r2SCAN + one-dimensional multiphonon theory with HSE06 coupling run on 4H-SiC, vanadium atom occupying a Si lattice site paired with a Cl atom occupying a C lattice site, on the quasi-cubic site of C and the quasi-cubic site of Si, net spin 1 μB at charge +3 and 2 μB at charge +2 (remark: other routes probably dominate; the repulsion is overstated; such values missed their lab check badly, and real capture can be far faster) finished: direct multiphonon capture cross-section at 300 K (hole capture at charge +2) = 4.9e-22 cm²